DFT results

r2SCAN+rVV10 gives the reaction GeH2(g) → GeH2* (addition to dangling bonds; the Ge atom bridges the two sites) at neighbouring atoms of two dimers in one row (bare Si and bare Si) on clean Si(001)-2×1 (2.36 nm² cell) a TS bond distance Ge-Si, shorter of the two bonds formed in the reaction of 2.41 Å, a TS bond distance Ge-Si, longer of the two bonds formed in the reaction of 3.01 Å and a lower bound on ν_imag at the transition state of 134 cm⁻¹.